First-principles data

* CH3CNCH3(ads) → CH3NCCH2(ads) + H(ads) on Si-terminated RhSi(011) (MnP type, axes b < a < c): optB88-vdW//rev-vdW-DF2 (remark: not checked against measurements) energy of reaction with all species adsorbed separately 0.41 eV
* gas-phase reaction GaMe2(NEt2) → GaMe(NEt2) + Me: r2SCAN-D4//PBE0-D3(BJ) (remark: not checked against measurements) enthalpy of bond dissociation at 298 K 295.1 kJ mol⁻¹
* Sn adatom on porous free-standing graphene lacking one six-atom ring, with 6 in-plane O atoms taking the place of the rim atoms, in its adsorbed configuration: r2SCAN+rVV10 (remark: the spin state depends on the k-mesh) site-projected moment of Sn (Hirshfeld scheme) 0.89 μ_B, spin moment of the whole cell (N↑ − N↓) 1.73 μ_B
* wurtzite-structure GaN with 33.3% of its cation sites occupied by Lu, (0001) film, εxx = εyy = -3%, single SQS cell (Ga32Lu16N48), single ferroelectric domain: DFT (PBEsol) (remark: not checked against measurements) piezoelectric coefficient e33 0.83 C/m2, piezoelectric coefficient e31 -0.60 C/m2, piezoelectric coefficient e15 -0.49 C/m2, effective thin-film piezoelectric coefficient e31,f -0.98 C/m2
* amorphous multicomponent oxide with In, Ga and Zn cations in a mole ratio of 3:1:1, O atom (bonded to 4 In at 2.16 to 2.50 Å), quenched sample no. 4, free of defects: LAK on r2SCAN geometries (remark: such values missed their lab check; a learned potential made the glass) ¹⁷O quadrupolar coupling constant C_Q 2.37 MHz
* Si, silicon self-interstitial, charge +1, spin 1/2, about C3v symmetry, nucleus: Si with 4 Si at 2.35 to 2.36 Å, 5.68 Å from the atom with the most spin, mean of 3 alike: DD-PBE0 on HSE06 geometries (remark: this charge is never the stable one) Voronoi atomic spin population ρ 0.003 electrons
* amorphous multicomponent oxide with In, Ga and Zn cations in a mole ratio of 5:1:6, O atom (bonded to 3 In and 1 Zn; 3.96 Å from the defect) at an O vacancy holding two H (charge 0; as two H on metals; the missing O was bonded to 2 In and 1 Ga; nearest metals Ga at 1.8 Å, In at 2.1 Å, Zn at 3.0 Å, In at 3.2 Å and Zn at 3.4 Å): DFT (r2SCAN) (remark: not checked against measurements; a learned potential made the glass; includes a lasting rearrangement of the glass; with the core hole its sign may differ) initial-state oxygen 1s core-electron binding energy minus its mean value in the film without defects 0.22 eV, initial-state O 1s core-level binding energy shift relative to the same atom in the defect-free structure -0.02 eV
* β-Si3N4(0001) with 6.0 NH2 and 6.0 NH per nm², reaction N-SiH2Cl* + NH3 → N-SiH2(NH2)* + HCl (co-reactant's ligand exchange; following N-H* + SiH2Cl2 → N-SiH2Cl* + HCl; the grafted Si is bonded to one NH of the surface), 1.50 nm² cell: ωB97M-V//r2SCAN+rVV10 with a CCSD(T) cluster correction (remark: r2SCAN+rVV10 missed its lab check on barriers) activation barrier relative to the adsorbed state 0.52 eV, transition state energy with respect to the isolated reactants 0.24 eV, reverse barrier height with respect to an intermediate 0.24 eV, overall energy barrier including desorption (largest rise from any state to a later one) 0.84 eV
* silanol-terminated SiO2 (α-cristobalite, (101) face) with 4.9 single ≡Si–OH sites per nm², N atom (in C7H12HfN; bonded to 2 C and Hf; accepting an H bond from O) of the adsorbed product of the step O-Hf(C5H5)(NMe2)2* + H2 → O-HfH(C5H5)(NMe2)* + HNMe2 (earlier: HfCp(NMe2)3 binds at O-H and loses NMe2 as HNMe2), surface coverage 0.61 nm⁻²: PBEsol ΔSCF on r2SCAN+rVV10 geometries (remark: not checked against measurements; the product may have lower forms) ΔEB(N 1s) relative to N bound to one Hf and 2 C in gaseous (C5H5)Hf[N(CH3)2]3 0.73 eV
* bare amorphous InGaZnO4 substrate, surface In atom (bonded to 6 O; 3.7 Å below the adsorbate-free surface's top heavy atom) beside reacted InEt3 (split into C4H10In (on O) and C2H5 (on In)), surface coverage 0.86 nm⁻²: r2SCAN+rVV10 (remark: one small patch, and a learned potential made the glass; other products may be lower) length of the shortest indium–oxygen bond 2.10 Å, In-O bond length (max) 2.42 Å
* AlSb, carbon on the aluminum site, charge state +1, free-carrier scattering neglected: r2SCAN + T-matrix and Boltzmann transport (remark: this method missed its lab check on dopants that give free carriers; the defect's scattering is probably a little low) phonon thermal conductivity at room temperature and a defect density of 1 × 10¹⁷ cm⁻³ 62.7 W m⁻¹ K⁻¹, κ_lat(300 K) at a defect concentration of 1×10¹⁸ cm⁻³ 61.5 W m⁻¹ K⁻¹, κL at room temperature with 1 × 10¹⁹ defects/cm³ 52.9 W m⁻¹ K⁻¹, 300 K lattice thermal conductivity at a defect density of 1E20 cm-3 31.5 W m⁻¹ K⁻¹, κL at room temperature with 1 × 10²¹ defects/cm³ 14.6 W m⁻¹ K⁻¹
* T-phase (P42/nmc) HfO2 (001) film with 5 layers of metal ions and vacuum on both sides, Miller indices referred to a 3.6 × 3.6 × 5.2 Å cell, clean surface: LDA on r2SCAN+rVV10 geometries (remark: not checked against measurements) energy of the uncleaved crystal above the bulk monoclinic phase (space group P21/c) 114.6 meV per cation
* clean molybdenum (110) surface, reaction MoOCl4 → MoOCl3* + Cl* at a full inhibitor layer of acetic acid (bound by AcOH → C2H3O* + O* + ½ H2; 3.9 per nm²), 1.54 nm² supercell: optB88-vdW//r2SCAN+rVV10 (remark: not checked against measurements; from a constrained structure, not a true saddle) TS energy relative to separated reactants -1.83 eV
* substitutional Ru at the Co site 4.3 Å below the Co/Si-terminated CoSi(100) surface: BEEF-vdW on rescaled rev-vdW-DF2 geometries (remark: the same calculation in rev-vdW-DF2 missed its lab check on pure metals; the clean slab may be magnetic) reaction energy for substituting Ru for Co, consuming solid Ru and forming ferromagnetic solid Co 0.27 eV
* Pca2₁ ZrO2 with 6.25% Gd on cation sites, compensated by vacancies on 1.56% of O sites, film orientation (111), biaxial strain -2%, alloy model: one Zr30Gd2O63 SQS, domain state: single, tensor axes: 1 = long axis, 3 = P direction from the fluorite reference: DFT (PBEsol) (remark: not checked against measurements; the polar phase is strongly distorted) C11 348 GPa, C22 416 GPa, C33 403 GPa, C23 144 GPa, C13 119 GPa, C12 141 GPa
* gaseous MoSCl2, name: dichlorosulfidomolybdenum: CCSD(T)//ωB97X-D3(BJ) (remark: not checked against measurements; spin-contaminated) vertical detachment energy of the anion 2.58 eV
* CH3CHCH2* → CH3CCH2* + H* step on the Al-terminated γ-TiAl(110) slab: optB88-vdW//rev-vdW-DF2 (remark: not checked against measurements) energy of reaction with all species adsorbed separately -0.36 eV
* gas-phase ion-pair formation e⁻ + In(MeCp)Me → InMe⁺ + MeCp⁻ + e⁻: B2GP-PLYP-D3(BJ)//ωB97X-D3(BJ) (remark: not checked against measurements) thermochemical onset at 0 K 6.86 eV
* amorphous multicomponent oxide with In, Ga and Zn cations in a mole ratio of 2:2:1, In atom (bonded to 5 O; 3.31 Å from the defect) at interstitial H (charge -1; as H on metal; nearest metals Zn at 1.6 Å, In at 2.1 Å, Ga at 2.7 Å, In at 2.8 Å and In at 3.3 Å): DFT (r2SCAN) (remark: such values missed their lab check, which had only other elements; a learned potential made the glass; usually not the lowest form at this charge; includes a lasting rearrangement of the glass) ¹¹⁵In quadrupolar coupling constant C_Q -193 MHz, electric field gradient asymmetry parameter 0.63
* the reactant complex of the gas-phase reaction Zr(N(CH3)2)4 + cyclo[NHSiH2NHSiH2] → Zr(NHSiH2NHSiH2N(CH3)2)(N(CH3)2)3, singlet; second reactant: a molecular model of a silazane ring of two Si; surface modeled: silicon nitride: PW6B95-D3(BJ)//ωB97X-D3(BJ) (remark: not checked against measurements; a structure keeps a stray imaginary mode) relative enthalpy at 298 K (vs. separated reactants) -73.2 kJ mol⁻¹
* atomic La incorporated interstitially in a-C:H ([H] = 36 at.%), charge q = 0, average of all cells: DFT (r2SCAN) (remark: not checked against measurements; the glass is a bond-switching model; charge or spin leaves the guest in some cells; a lower path may be missing) migration barrier over 10 Å from the lowest-energy site 2.51 eV
* the second transition state in the aqueous cleavage of the Ga-O bond of GaF2(H2O)-OGa(OH)2(H2O) (a cluster model of Ga2O3) by HF with H3O⁺, 3 further explicit waters, etchant at 1 mol/L, its parts already together, a path on which the metal first binds the new group; at this point: Ga-O breaks: B3LYP-D4/C-PCM r(Ga–O_leaving) 3.023 Å, imaginary-mode frequency νi (magnitude) 56 cm⁻¹
* cubic Ge [Fd-3m], tensile axis [111], superimposed isotropic tension held at 2 GPa, remaining stresses relaxed, with the hydrostatically expanded crystal as the stress and strain reference: DFT (r2SCAN) ρv² of the slowest elastic wave at 15% elongation 12.0 GPa
* *AlH(CH3)2Cl → *Al(CH3)2Cl + *H on Al3Ti(110) (Al-terminated): optB88-vdW//rev-vdW-DF2 (remark: this method puts whole depositions too far uphill; an adsorbate has partly split) energy of reaction with all species adsorbed separately 0.19 eV